[HSE] ordered RbI₀.₈Br₀.₂ (space group I4/m, no. 87): computed E_g = 4.95 eV